Calculated properties

1. sulfur-doped SiGe (F-43m) with a dopant concentration of 7.3×10²⁰ atoms/cm³ (3.12% of the germanium replaced), ordered alloy, periodic array of neutral dopants, at the undoped r2SCAN lattice, site symmetry -43m: DFT-r2SCAN (remark: not checked against measurements; another form is close in energy, and other methods may prefer it) average S nearest-neighbor distance 2.470 Å, displacement of the S atom from its ideal lattice site 0.00 Å, average bond length of the replaced host atom before doping 2.402 Å, mean normal strain (εxx + εyy + εzz)/3 on freeing the cell -0.022 %, lattice strain Δa/a0 normalised by the number of dopant atoms per unit volume -0.31 Å^3, calculated Eg(strained) − Eg(unstrained) for the dopant-induced lattice strain alone -0.001 eV